When Pt (Fm-3m) is calculated with DFT (PBE), the DOS within ~0.2 eV of E$_{F}$ is 1.838 states/eV per atom and the Fermi velocity averaged over the Fermi surface is 4.193 10⁵ m/s. When the (100) surface of Cs4PF (Pmn21) (11.4 Å film) is calculated with WC, the DOS within ~0.2 eV of E$_{F}$ is 0.179 states/eV per atom. When TiPdSi$_{2}$(010) (Pmn2$_{1}$) (17.2 Å thick) is calculated with PBE+rVV10L, the DOS within ~0.2 eV of E$_{F}$ is 0.513 states/eV per atom. We ran DFT (r2SCAN) on TaVP$_{2}$(010) (Imm2) (6.6 Å thick) and found that its DOS within ~0.2 eV of E$_{F}$ is 0.537 states/eV per atom. When dhcp gold is calculated with PBEsol+SOC, the DOS within ~0.2 eV of E$_{F}$ is 0.304 states/eV per atom and the Fermi velocity averaged over the Fermi surface is 12.36 10⁵ m/s. When a (110) slab of BeFeNiSi (around 8 Å in thickness) is calculated with DFT (PBE) (remark: doubtful: a missing or small moment may come from starting with too little spin, or none), the DOS within ~0.2 eV of E$_{F}$ is 0.679 states/eV per atom. We ran DFT (LDA) on a nanosheet of PdTiMoSe$_{6}$ (Cm) (2-layer-thick film) and found that its DOS within ~0.2 eV of E$_{F}$ is 0.217 states/eV per atom. When Ti$_{2}$NbN$_{3}$(010) (Immm) (6.5 Å thick) is calculated with DFT (PBE), the DOS within ~0.2 eV of E$_{F}$ is 0.428 states/eV per atom. We ran DFT (PBE) on ordered Hf$_{0.25}$Zr$_{0.25}$Ti$_{0.5}$N (R-3m) and found that its DOS within ~0.2 eV of E$_{F}$ is 0.386 states/eV per atom. When a nanosheet of SnTaVS$_{6}$ (P312) (2-layer-thick film) is calculated with PBE+D3(BJ), the DOS within ~0.2 eV of E$_{F}$ is 0.516 states/eV per atom, the spin polarisation near the Fermi level is 58.94 % and the maximum local spin moment is 1.240 μ_B. When BiVC2 (P3m1) is calculated with vdW-DF-C09, the DOS within ~0.2 eV of E$_{F}$ is 0.484 states/eV per atom. We ran DFT (PBEsol) on the (110) surface of titanium (Ti) (Fm-3m) (8.6 Å thick) and found that its DOS within ~0.2 eV of E$_{F}$ is 1.514 states/eV per atom. When Pt2Mo-type MoNi$_{2}$(110) (6.3 Å thick) is calculated with DFT (PBE), the DOS within ~0.2 eV of E$_{F}$ is 0.868 states/eV per atom. We ran RPBE on CuIn$_{2}$(010) (C2/m) (6.9 Å thick) (remark: doubtful) and found that its DOS within ~0.2 eV of E$_{F}$ is 0.414 states/eV per atom. When the (100) surface of molybdenum digermanide (MoGe$_{2}$) (Pnma) (6.3 Å thick) is calculated with DFT (LDA), the DOS within ~0.2 eV of E$_{F}$ is 0.652 states/eV per atom. We ran optB86b-vdW on Au$_{2}$AgSn(110) (Cmcm) (10.2 Å thick) (remark: doubtful) and found that its DOS within ~0.2 eV of E$_{F}$ is 0.296 states/eV per atom.